First-principles data

Task: estimate the hybrid DFT (HSE06) result for interstitial carbon near the interfaces of SiO$_{2}$ with the two polar faces of 4H-SiC (model 3) (0.6 Å into the amorphous SiO2 from interface 2, the C face, (000-1), of 4H-SiC against SiO2, bonded to 1 C + 1 O at charge +2, bonded to 1 C + 1 H + 2 Si at charge -2) (remark: one site in one model; the defect moves or rebonds away from this site; this method missed its lab check).
Answer: isotropic C$\bar{1}$3 hyperfine coupling of the atom with the most spin at charge state +1 100.5 MHz